Relaxed structures from a DFT study of interstitial O near the interface of SiO2 on Si0.5Ge0.5(001) strained to Si

They can include metastable forms and reference structures, such as a clean host or a free molecule. Learned potentials proposed many of the starting structures, and made any amorphous part.

A periodic cell (Ge44H6O70Si89, charge +1, net moment 1 μB), relaxed in HSE06:
209
Lattice="10.8886 0 0 0 10.8886 0 0.5626 0.159 30.5215" pbc="T T T"
O 2.874 8.151 0.179
O 8.38 2.672 0.302
Si 4.381 4.138 0.647
Si 1.708 7.076 0.619
Si 1.317 1.19 0.699
Si 3.943 9.311 0.656
Si 7.286 1.543 0.787
Si 7.508 7.329 0.783
Si 9.146 9.083 0.754
Si 9.461 3.764 0.895
Si 2.806 5.39 1.905
Si 8.314 5.484 2.029
Ge 0.138 8.22 1.985
Ge 5.63 8.21 1.962
Si 2.808 10.861 2.027
Ge 5.706 2.787 2.064
Si 8.286 10.806 2.125
Ge 0.127 2.589 2.196
Ge 4.21 6.759 3.321
Ge 4.213 1.378 3.37
Si 1.536 4.065 3.402
Ge 9.715 6.784 3.445
Si 1.488 9.54 3.441
Si 7.011 4.149 3.477
Si 6.885 9.544 3.486
Ge 9.622 1.244 3.57
Si 2.89 2.759 4.806
Ge 5.559 5.431 4.847
Si 2.878 8.168 4.759
Si 8.309 8.19 4.806
Si 8.319 2.756 4.861
Ge 0.176 5.382 4.86
Ge 0.147 10.793 4.95
Ge 5.534 10.891 4.876
Ge 1.546 1.377 6.224
Ge 6.962 1.388 6.246
Si 4.194 4.084 6.237
Ge 1.57 6.806 6.214
Ge 6.974 6.823 6.221
Si 4.155 9.509 6.216
Si 9.66 4.062 6.252
Si 9.607 9.48 6.28
Si 8.302 5.408 7.618
Ge 0.152 8.162 7.646
Ge 5.574 8.212 7.636
Si 2.842 10.851 7.631
Ge 0.155 2.74 7.669
Ge 5.586 2.774 7.66
Si 2.874 5.421 7.652
Si 8.29 10.867 7.653
Ge 4.178 1.363 9.004
Si 1.546 4.081 9.043
Si 6.983 4.105 9.047
Ge 9.645 6.767 9.021
Si 1.51 9.531 9.036
Si 6.945 9.55 9.043
Ge 9.631 1.355 9.063
Ge 4.202 6.815 9.057
Si 2.885 2.749 10.441
Ge 11.033 5.389 10.445
Si 2.85 8.218 10.45
Si 8.298 8.175 10.385
Ge 5.55 10.898 10.44
Si 8.302 2.772 10.466
Ge 5.605 5.426 10.473
Ge 11.029 10.851 10.474
Ge 1.563 1.368 11.846
Ge 6.903 1.426 11.847
Si 4.213 4.078 11.85
Ge 1.532 6.788 11.827
Si 9.595 9.489 11.796
Si 4.159 9.588 11.84
Si 9.664 4.078 11.868
Ge 7.007 6.83 11.856
Si 8.22 10.833 13.13
Si 2.893 5.416 13.233
Ge 10.959 8.13 13.197
Ge 5.579 8.264 13.18
Ge 11.072 2.744 13.258
Si 8.346 5.431 13.268
Si 2.866 10.903 13.32
Ge 5.547 2.797 13.359
Ge 9.606 1.256 14.471
Si 1.46 9.459 14.541
Ge 4.245 6.858 14.573
Si 6.903 9.599 14.615
Si 1.585 4.093 14.652
Si 7.021 4.149 14.695
Ge 9.644 6.794 14.739
Ge 4.161 1.411 14.824
Si 10.933 10.737 15.844
Si 8.379 2.67 15.921
Si 2.813 8.181 15.937
Ge 5.781 5.695 16.035
Si 8.264 8.304 15.984
Ge 11.122 5.403 16.094
Si 3.007 3.007 16.228
Ge 5.621 10.91 16.172
O 1.069 0.904 16.556
Si 10.069 3.607 17.222
Si 3.987 9.605 17.341
Si 9.425 9.778 17.337
Si 7.325 1.208 17.402
Si 4.235 4.611 17.352
Si 1.846 6.607 17.372
Ge 6.9 7.224 17.572
Si 0.792 2 17.72
O 2.279 2.661 17.704
O 3.078 5.657 17.877
O 8.414 10.962 17.877
H 3.058 10.556 18.009
O 5.04 4.018 18.629
H 9.586 3.983 18.561
O 9.987 8.959 18.632
O 6.857 2.094 18.683
O 1.155 7.28 18.675
Si 5.339 8.538 18.869
O 11.211 1.197 19.037
Si 8.046 6.122 19.327
O 9.659 6.382 19.286
Si 6.351 3.464 19.388
O 7.542 4.577 19.43
Si 10.65 7.678 19.383
O 5.966 9.82 19.689
O 4.732 7.519 19.998
Si 10.967 1.213 20.636
O 7.536 6.974 20.663
O 5.896 3.11 20.878
O 11.005 8.122 20.89
O 9.387 1.189 21.031
O 4.706 0.761 21.241
O 0.758 2.567 21.151
Si 5.695 10.375 21.195
O 0.727 10.733 21.228
O 3.327 2.94 21.531
Si 4.631 7.629 21.618
Si 4.781 2.304 21.727
O 8.152 6.28 21.777
O 7.086 10.888 21.799
O 1.665 4.936 21.899
Si 10.935 9.407 21.872
O 3.113 7.238 22.016
O 5.016 9.155 22.025
Si 8.625 0.258 22.128
Si 1.847 3.318 22.065
O 9.375 9.719 22.157
O 5.602 6.614 22.413
Si 2.379 6.05 22.828
Si 7.009 6.086 22.966
O 5.282 2.431 23.26
O 0.775 9.096 23.271
O 6.968 4.521 23.355
O 8.723 0.963 23.57
O 1.561 2.794 23.561
O 3.516 5.236 23.644
O 1.352 6.65 23.915
Si 6.175 3.39 24.205
O 7.462 6.953 24.25
H 1.932 3.247 24.322
Si 0.622 7.99 24.434
O 9.962 7.657 24.688
Si 8.117 1.156 25.044
O 7.173 2.464 25.062
Si 3.901 5.07 25.188
O 5.227 4.168 25.255
Si 8.594 7.198 25.374
O 7.28 10.715 25.469
O 2.655 4.254 25.831
O 1.27 8.525 25.802
O 4.132 6.515 25.852
O 9.354 1.424 26.049
O 8.819 5.783 26.137
O 5.536 8.77 26.253
H 2.748 10.534 26.253
O 8.094 8.361 26.392
Si 6.959 9.515 26.508
O 0.768 2.659 26.711
Si 4.591 7.632 26.925
Si 2.115 9.373 26.888
Si 2.031 3.558 27.141
Si 10.173 2.199 27.19
O 3.27 8.381 27.491
O 9.385 3.566 27.592
Si 9.008 5.146 27.601
O 3.16 2.632 27.825
O 5.328 4.163 27.971
O 6.924 10.187 27.985
O 5.422 6.835 28.079
O 1.118 9.903 28.058
O 1.641 4.739 28.158
O 5.394 1.469 28.308
O 10.202 5.996 28.32
O 10.374 1.132 28.4
O 7.629 5.342 28.412
Si 4.585 2.841 28.543
Si 6.044 5.455 28.648
Si 6.167 0.248 29.038
Si 0.624 5.508 29.13
Si 11.048 10.707 29.075
O 9.936 9.696 29.7
O 1.452 6.71 29.821
H 7.772 7.251 29.878
O 5.109 10.234 29.87
O 7.257 0.927 30.012
O 4.391 3.157 30.126
H 2.455 2.237 30.216
O 10.984 4.462 30.229
O 5.763 5.389 30.252
O 0.974 0.265 30.4

A periodic cell (Ge44H6O69Si89), relaxed in r2SCAN:
208
Lattice="10.8886 0 0 0 10.8886 0 0.5626 0.159 30.5215" pbc="T T T"
O 2.875 8.159 0.131
O 8.388 2.674 0.257
Si 1.708 7.086 0.604
Si 3.943 9.317 0.642
Si 1.329 1.22 0.716
Si 4.394 4.126 0.674
Si 7.297 1.548 0.782
Si 7.508 7.338 0.765
Si 9.15 9.081 0.756
Si 9.461 3.773 0.868
Si 2.802 5.392 1.882
Ge 5.63 8.224 1.944
Si 8.324 5.492 2.003
Ge 0.151 8.225 1.975
Si 2.828 10.877 2.015
Ge 5.731 2.787 2.071
Si 8.295 10.814 2.111
Ge 0.121 2.617 2.185
Ge 4.213 6.764 3.307
Ge 4.229 1.381 3.375
Si 1.539 4.079 3.401
Ge 9.724 6.788 3.433
Si 1.499 9.554 3.434
Si 7.031 4.161 3.477
Si 6.891 9.555 3.478
Ge 9.627 1.255 3.562
Si 2.887 8.177 4.74
Si 2.9 2.769 4.789
Ge 5.566 5.438 4.826
Si 8.319 8.198 4.785
Si 8.333 2.764 4.851
Ge 0.182 5.396 4.853
Ge 0.157 10.809 4.93
Ge 5.55 10.896 4.873
Ge 1.558 1.389 6.215
Ge 6.976 1.401 6.245
Si 4.206 4.09 6.23
Ge 1.579 6.822 6.209
Ge 6.985 6.832 6.201
Si 4.17 9.51 6.212
Si 9.672 4.069 6.25
Si 9.622 9.488 6.266
Ge 5.597 2.784 7.648
Si 2.885 5.432 7.631
Si 8.307 5.421 7.595
Ge 0.161 8.178 7.633
Ge 5.598 8.214 7.617
Si 2.852 10.862 7.607
Si 8.306 10.875 7.634
Ge 0.173 2.751 7.652
Ge 4.188 1.365 8.992
Si 1.559 4.092 9.035
Si 6.994 4.121 9.038
Ge 4.224 6.819 9.04
Ge 9.65 6.776 9.007
Si 1.527 9.544 9.027
Si 6.966 9.553 9.032
Ge 9.651 1.361 9.05
Si 2.898 2.755 10.422
Si 8.319 2.783 10.435
Ge 11.037 5.399 10.417
Si 2.881 8.229 10.42
Si 8.322 8.188 10.379
Ge 5.557 10.889 10.408
Ge 5.615 5.435 10.462
Ge 11.051 10.866 10.458
Ge 1.585 1.375 11.847
Ge 6.916 1.419 11.796
Si 4.226 4.077 11.842
Ge 1.552 6.802 11.781
Ge 7.012 6.85 11.848
Si 9.634 9.5 11.794
Si 4.179 9.594 11.842
Si 9.681 4.084 11.852
Si 8.235 10.854 13.091
Ge 11.088 2.751 13.244
Si 2.885 5.427 13.195
Si 8.361 5.445 13.236
Ge 11.042 8.163 13.177
Ge 5.594 8.28 13.192
Ge 5.55 2.75 13.315
Si 2.886 10.911 13.326
Ge 9.618 1.258 14.454
Ge 4.199 6.88 14.545
Si 1.601 4.1 14.643
Si 7.025 4.104 14.609
Si 1.519 9.466 14.596
Si 6.928 9.651 14.603
Ge 9.699 6.823 14.666
Ge 4.187 1.394 14.857
Si 10.94 10.751 15.844
Si 8.395 2.692 15.893
Ge 5.73 5.608 15.88
Si 8.336 8.339 15.895
Si 2.909 8.238 16.034
Ge 11.143 5.441 16.059
Si 3.012 3.008 16.238
Ge 5.645 10.902 16.227
O 1.028 0.969 16.557
Si 10.04 3.688 17.213
Si 4.234 4.629 17.335
Ge 6.971 7.075 17.266
Si 9.425 9.803 17.345
Si 7.347 1.269 17.412
Si 1.846 6.632 17.373
Si 4.258 9.446 17.536
Si 0.756 2.062 17.721
O 2.256 2.699 17.723
O 8.432 0.118 17.903
O 3.072 5.662 17.884
H 3.287 10.41 18.166
H 9.494 4.106 18.524
O 5.052 4.083 18.64
O 6.956 2.227 18.701
O 1.057 7.185 18.696
O 9.986 8.999 18.667
O 11.196 1.233 19.047
Si 5.801 8.273 19.067
Si 7.908 6.294 19.236
Si 6.362 3.559 19.421
Si 10.606 7.702 19.427
O 9.509 6.506 19.565
O 7.441 4.761 19.671
O 6.087 9.791 19.762
O 4.592 7.536 19.989
O 7.088 7.454 20.048
Si 10.929 1.242 20.63
O 5.855 3.108 20.891
O 11.078 8.169 20.914
O 9.344 1.173 21.021
O 0.673 2.611 21.187
Si 5.732 10.35 21.22
O 4.71 0.722 21.25
O 0.723 10.799 21.28
O 3.279 2.891 21.537
Si 4.561 7.668 21.572
Si 4.748 2.271 21.7
O 1.666 4.937 21.93
Si 10.966 9.442 21.89
O 7.063 10.9 21.95
Si 8.629 0.248 22.15
Si 1.811 3.308 22.076
O 3.095 7.264 22.105
O 5.034 9.132 22.075
O 9.392 9.711 22.192
O 5.594 6.575 22.323
Si 2.372 6.042 22.863
Si 6.725 6.017 23.21
O 5.228 2.421 23.265
O 6.997 4.47 23.3
O 0.812 9.115 23.297
O 8.802 0.978 23.587
O 1.535 2.799 23.584
O 3.543 5.234 23.657
O 1.357 6.632 23.972
O 7.541 6.979 24.134
Si 6.165 3.32 24.194
H 1.972 3.209 24.335
Si 0.655 8.007 24.451
O 9.98 7.67 24.676
Si 8.155 1.128 25.043
O 7.182 2.433 25.048
O 5.323 4.261 25.207
Si 3.917 5.067 25.208
Si 8.636 7.199 25.373
O 7.296 10.687 25.431
O 2.722 4.191 25.837
O 1.272 8.528 25.835
O 4.136 6.523 25.854
O 9.356 1.397 26.081
O 8.777 5.758 26.083
O 5.532 8.763 26.228
H 2.771 10.529 26.251
O 8.07 8.335 26.364
Si 6.951 9.516 26.498
O 0.773 2.661 26.705
Si 4.59 7.64 26.946
Si 2.124 9.392 26.913
Si 10.183 2.196 27.209
Si 2.042 3.543 27.16
O 3.275 8.389 27.509
O 9.376 3.566 27.558
Si 9.003 5.142 27.579
O 3.153 2.608 27.854
O 5.293 4.176 27.947
O 6.937 10.191 27.962
O 1.654 4.772 28.115
O 5.435 6.843 28.077
O 1.131 9.942 28.063
O 10.211 6.013 28.238
O 5.416 1.472 28.258
O 10.388 1.156 28.43
O 7.619 5.335 28.371
Si 4.594 2.83 28.553
Si 6.037 5.448 28.654
Si 6.173 0.255 29.03
Si 0.62 5.53 29.099
Si 11.058 10.723 29.109
O 9.941 9.699 29.687
O 1.437 6.737 29.786
O 5.1 10.233 29.826
H 7.771 7.278 29.852
O 7.266 0.939 29.986
O 4.438 3.127 30.133
H 2.426 2.261 30.202
O 10.955 4.458 30.153
O 5.772 5.373 30.247
O 0.989 0.273 30.421

A periodic cell (Ge88H12O139Si178), relaxed in HSE06:
417
Lattice="10.8886 10.8886 0 -10.8886 10.8886 0 0.5626 0.159 30.5215" pbc="T T T"
O -8.015 8.156 0.162
O 2.861 8.155 0.167
O -2.524 2.674 0.299
O -2.5 13.551 0.277
Si 1.695 7.075 0.611
Si -6.942 9.313 0.648
Si 4.406 15.052 0.644
Si 1.715 17.965 0.622
Si 3.934 9.31 0.659
Si -9.573 12.095 0.7
Si 1.333 12.085 0.724
Si -6.506 15.019 0.651
Si -3.378 7.333 0.791
Si -1.735 9.091 0.76
Si -3.592 12.417 0.769
Si 7.281 12.431 0.807
Si -3.381 18.22 0.788
Si -1.747 19.985 0.763
Si -1.455 3.782 0.888
Si -1.42 14.647 0.872
Si 2.804 5.391 1.892
Si 2.825 16.293 1.903
Si -2.584 5.49 2.046
Ge -5.26 8.217 1.959
Ge 0.136 8.216 1.988
Ge 5.624 8.211 1.959
Si -8.079 10.866 2.016
Si 2.814 10.856 2.043
Ge -5.174 13.659 2.049
Si -2.564 16.368 2.015
Ge 0.136 19.109 1.977
Si -2.593 10.812 2.124
Si 8.289 10.812 2.138
Ge 5.703 13.68 2.068
Ge 0.117 2.613 2.176
Ge 0.13 13.491 2.193
Ge -6.674 6.77 3.336
Ge 4.207 6.759 3.325
Si 1.537 4.067 3.398
Si -9.398 9.542 3.436
Ge -6.675 12.268 3.37
Ge 4.213 12.272 3.385
Si 1.548 14.959 3.399
Ge -1.172 17.673 3.445
Si -3.885 4.15 3.493
Ge -1.174 6.787 3.458
Si -3.999 9.548 3.484
Si 1.489 9.534 3.451
Si 6.882 9.542 3.491
Si -3.872 15.029 3.467
Ge -1.259 12.143 3.576
Ge 9.629 12.151 3.574
Si -8.015 8.175 4.76
Si -2.584 8.194 4.809
Si 2.876 8.165 4.764
Si -8.002 13.648 4.802
Si 2.885 13.65 4.813
Ge -5.323 16.313 4.833
Si -2.583 19.075 4.807
Si -2.573 2.759 4.865
Ge 0.181 5.381 4.857
Ge 0.15 10.797 4.943
Ge -5.35 10.891 4.869
Ge 5.539 10.892 4.877
Si -2.571 13.646 4.859
Ge 0.184 16.273 4.852
Ge 5.558 16.323 4.852
Ge 0.153 21.69 4.935
Ge -3.912 6.822 6.232
Ge 1.572 6.798 6.226
Si -6.73 9.514 6.218
Si 4.156 9.511 6.221
Ge -9.336 12.261 6.233
Ge 1.548 12.26 6.238
Si -6.692 14.973 6.236
Si 4.192 14.977 6.246
Ge -3.912 17.7 6.23
Ge 1.573 17.691 6.222
Si -1.226 4.065 6.256
Si -1.279 9.485 6.281
Ge -3.924 12.272 6.251
Ge 6.965 12.273 6.258
Si -1.223 14.953 6.251
Si -1.276 20.374 6.275
Si -2.58 5.409 7.62
Ge -5.315 8.214 7.632
Ge 0.145 8.161 7.638
Ge 5.573 8.209 7.631
Si -8.037 10.85 7.633
Si 2.846 10.849 7.636
Si -2.577 16.29 7.623
Ge 0.147 19.052 7.637
Ge 0.155 2.739 7.661
Si 2.88 5.416 7.654
Si -2.595 10.863 7.654
Si 8.297 10.863 7.654
Ge 0.153 13.628 7.666
Ge -5.305 13.658 7.651
Ge 5.583 13.662 7.655
Si 2.876 16.31 7.658
Si 1.548 4.074 9.046
Ge -1.242 6.769 9.032
Si -3.94 9.543 9.048
Si 1.507 9.521 9.036
Si 6.949 9.543 9.046
Ge -6.704 12.25 9.016
Ge 4.18 12.253 9.015
Si -3.9 14.976 9.049
Si 1.547 14.964 9.049
Si 6.986 14.988 9.047
Ge -1.238 17.656 9.033
Si 1.516 20.409 9.035
Ge 4.204 6.814 9.066
Ge -1.257 12.242 9.072
Ge 9.635 12.245 9.071
Ge 4.207 17.706 9.067
Ge 0.149 5.385 10.442
Si -2.592 8.171 10.395
Si 8.298 8.171 10.391
Ge -5.328 10.893 10.443
Ge 5.557 10.898 10.438
Si -8.004 13.632 10.442
Si 2.883 13.635 10.447
Ge 0.155 16.275 10.449
Si 2.841 8.212 10.451
Ge 0.14 10.841 10.469
Si -2.591 13.644 10.476
Si 8.301 13.661 10.466
Ge -5.275 16.306 10.46
Ge 5.614 16.313 10.468
Si 2.853 19.103 10.455
Ge 0.15 21.733 10.461
Si 4.221 4.075 11.847
Ge 1.529 6.78 11.843
Si -1.294 9.486 11.808
Si 9.605 9.49 11.795
Si -6.721 9.584 11.848
Si 4.156 9.587 11.834
Ge -9.321 12.242 11.848
Ge 1.561 12.243 11.849
Ge 1.55 17.667 11.847
Si -1.226 4.08 11.872
Ge -3.877 6.817 11.87
Ge -3.975 12.286 11.879
Ge 6.91 12.312 11.858
Si -1.226 14.962 11.868
Si 4.221 14.968 11.853
Ge -3.881 17.702 11.859
Si 8.235 10.833 13.131
Ge 0.181 2.732 13.243
Si 2.901 5.407 13.233
Ge 0.06 8.122 13.209
Ge -5.306 8.254 13.19
Ge 5.565 8.251 13.165
Si -2.662 10.802 13.175
Ge 0.176 13.619 13.249
Ge 0.079 19.017 13.194
Si -2.54 5.422 13.285
Si -8.014 10.896 13.322
Si 2.863 10.892 13.319
Si -2.54 16.308 13.27
Si 2.919 16.299 13.257
Ge -5.342 13.68 13.359
Ge 5.55 13.69 13.366
Si 1.454 9.454 14.547
Ge -1.277 12.139 14.494
Ge 9.616 12.143 14.485
Si 1.472 20.341 14.543
Si 1.592 4.069 14.638
Ge 4.231 6.862 14.582
Si 6.905 9.581 14.588
Si 1.587 14.962 14.643
Ge 4.276 17.742 14.615
Si -3.981 9.548 14.668
Si -3.871 15.03 14.699
Si 7.023 15.035 14.722
Ge -1.236 17.675 14.732
Ge -1.255 6.79 14.767
Ge -6.722 12.293 14.834
Ge 4.159 12.293 14.819
Si 0.063 21.625 15.845
Si 0.044 10.725 15.862
Si 8.38 13.549 15.939
Si -2.516 13.553 15.934
Ge 5.779 5.703 16.034
Si 2.792 8.175 15.958
Si 8.268 8.299 15.969
Si 2.822 19.068 15.953
Ge 0.246 5.381 16.071
Ge -5.063 5.708 16.108
Si -2.646 8.244 16.087
Ge 5.625 10.885 16.142
Ge 0.246 16.282 16.08
Si 3.01 3.003 16.225
Ge -5.265 10.898 16.188
Si 3.004 13.884 16.22
O 1.085 0.897 16.573
O 1.079 11.768 16.583
Si -0.81 3.608 17.226
Si -0.814 14.497 17.215
Si 4.23 4.62 17.348
Si 3.988 9.609 17.333
Si 9.436 9.767 17.32
Si 4.237 15.487 17.346
Si 1.821 6.586 17.381
Si -6.898 9.602 17.367
Si -1.467 9.765 17.364
Si -3.565 12.091 17.417
Si 7.318 12.058 17.383
Si 1.853 17.48 17.364
Ge 6.903 7.238 17.566
Si 0.802 2.006 17.721
O 2.29 2.666 17.713
Si 0.793 12.892 17.715
O 2.283 13.548 17.708
Ge -3.95 7.167 17.781
O 3.068 5.654 17.893
O 8.42 10.941 17.874
O -2.47 10.962 17.902
O 3.082 16.53 17.886
H -7.821 10.551 18.046
H 3.079 10.575 18.008
H -1.257 4.018 18.568
O -5.854 14.903 18.625
H -1.275 14.87 18.564
O 5.021 14.864 18.629
O -0.89 19.839 18.621
O 1.091 7.213 18.691
O -0.911 8.959 18.681
O 6.811 12.906 18.678
O -4.034 12.98 18.705
O 1.164 18.15 18.674
Si -5.548 8.541 18.904
Si 5.34 8.55 18.86
O 0.311 12.113 19.046
O 0.342 1.215 19.052
Si -2.841 17.02 19.314
O -1.226 17.268 19.287
O -3.344 4.466 19.435
Si -0.26 7.677 19.437
Si 6.324 14.28 19.374
Si -4.537 14.364 19.38
O -3.343 15.473 19.415
Si -0.23 18.558 19.369
O -1.296 6.419 19.48
Si -2.873 6.016 19.663
O -4.922 9.828 19.731
O 5.945 9.835 19.7
O 4.741 7.522 19.99
O -6.129 7.532 20.066
Si 0.081 1.222 20.642
Si 0.044 12.134 20.635
O -3.344 17.862 20.663
O 0.161 8.158 20.921
O 5.85 13.939 20.862
O -4.99 14.051 20.885
O 0.13 19.007 20.878
O -1.538 12.077 21.022
O 9.385 12.084 21.024
O 0.752 2.571 21.186
O -3.143 6.315 21.247
Si -5.22 10.412 21.216
Si 5.682 10.372 21.21
O -10.167 10.738 21.234
O 0.718 10.786 21.243
O -6.177 11.707 21.227
O 0.687 13.5 21.167
O 4.659 11.618 21.304
O 3.273 13.81 21.515
O -7.564 13.873 21.542
Si 4.644 7.617 21.607
Si -6.313 7.692 21.672
Si -6.105 13.245 21.727
Si 4.729 13.179 21.732
O -3.821 10.873 21.849
O 7.072 10.912 21.797
O -2.728 17.173 21.78
O 1.638 4.95 21.938
Si 0.066 9.45 21.887
O 1.644 15.847 21.886
Si 0.037 20.291 21.853
O 3.123 7.233 22
O 5.04 9.132 22.041
O 3.058 18.168 22.037
Si 1.842 3.333 22.089
O -5.963 9.232 22.051
O 9.357 9.703 22.106
Si 8.621 11.138 22.107
Si -2.276 11.15 22.139
Si 1.807 14.228 22.06
O -1.505 9.73 22.169
O 5.602 6.586 22.397
O -5.333 6.726 22.509
Si -3.854 6.113 22.693
Si 2.385 6.068 22.838
Si 2.345 16.954 22.831
Si -3.874 16.98 22.965
O -3.92 4.553 23.14
O 0.811 9.162 23.281
O -5.604 13.351 23.263
O 5.232 13.382 23.258
O 0.75 19.986 23.262
O -3.897 15.418 23.371
O 1.58 2.798 23.586
O 8.749 11.809 23.562
O -2.161 11.871 23.573
O 1.531 13.718 23.563
O 3.49 16.134 23.625
O 3.515 5.251 23.658
O 1.382 6.706 23.923
O -3.115 6.935 23.877
O 1.321 17.537 23.928
Si 6.21 14.364 24.094
Si -4.708 14.299 24.215
O -3.451 17.864 24.247
H 1.94 3.263 24.345
H 1.97 14.131 24.311
Si 0.596 18.887 24.432
Si 0.704 8.067 24.459
O -0.952 18.552 24.67
O -0.825 7.752 24.797
O 7.226 13.433 24.932
Si -2.775 12.055 25.046
Si 8.115 12.085 25.009
O -3.716 13.366 25.071
Si 3.902 5.088 25.204
Si -2.257 7.193 25.223
O 5.335 15.199 25.169
Si 3.934 15.985 25.158
O -5.657 15.081 25.26
O -3.635 10.732 25.443
Si -2.319 18.118 25.371
O 7.232 10.794 25.474
O 2.655 4.272 25.845
O 1.422 8.621 25.776
O 2.748 15.091 25.815
O 4.081 17.434 25.835
O 1.236 19.435 25.795
O 4.13 6.535 25.864
O -2.098 5.785 26.021
O -1.535 12.31 26.049
O 9.345 12.345 26.021
O -2.922 8.305 26.206
O -5.435 8.811 26.233
O 5.538 8.789 26.246
H -8.161 10.54 26.25
O -2.104 16.713 26.151
O 8.093 8.428 26.357
Si -3.981 9.508 26.449
H 2.87 10.601 26.391
Si 6.945 9.567 26.499
O 0.772 2.667 26.716
O 0.791 13.551 26.676
Si 4.618 7.64 26.94
Si -6.348 7.652 26.92
Si 2.197 9.421 26.945
Si 2.078 20.279 26.889
Si 2.057 14.444 27.121
Si -0.728 2.224 27.172
Si 2.038 3.561 27.156
Si -0.693 13.094 27.172
O -1.52 3.6 27.529
Si -1.887 5.184 27.508
O -7.67 8.387 27.497
O 3.316 8.388 27.546
O -1.475 14.471 27.55
Si -1.868 16.047 27.6
O -7.71 13.519 27.811
O 3.157 13.517 27.845
O -3.961 10.155 27.942
O 5.325 15.061 27.939
O 6.917 10.209 27.984
O -5.537 15.04 27.965
O 1.075 20.824 28.041
O -5.5 6.847 28.052
O 5.474 6.826 28.059
O 1.14 9.911 28.073
O 1.645 15.649 28.099
O 1.645 4.728 28.184
O -0.668 6.021 28.201
O -3.267 5.398 28.317
O -5.479 12.34 28.29
O 5.4 12.372 28.309
O -0.67 16.899 28.302
O -0.485 12.032 28.383
O 10.336 12.046 28.385
O -3.236 16.203 28.435
Si -6.283 13.717 28.538
Si 4.591 13.745 28.545
Si 6.042 16.36 28.61
Si -4.823 16.329 28.654
Si -4.702 11.113 29.016
Si 0.594 5.532 29.099
Si 0.176 10.722 29.086
Si 11.017 10.739 29.074
Si 6.159 11.147 29.052
Si 0.639 16.392 29.111
O -0.94 9.712 29.7
O 9.917 9.724 29.705
O 1.424 6.725 29.805
O -5.761 10.213 29.848
O 1.472 17.579 29.816
H -3.103 7.241 29.885
O 5.093 10.238 29.864
H -3.119 18.151 29.881
O -3.605 11.793 29.98
O 7.246 11.817 30.028
O -6.48 14.034 30.116
O 4.404 14.076 30.119
H 2.463 2.253 30.22
O -0.003 4.511 30.179
O 5.76 5.384 30.248
H 2.493 13.124 30.246
O 0.099 15.324 30.181
O 5.796 16.279 30.217
O -9.925 11.193 30.376
O 0.985 11.178 30.403
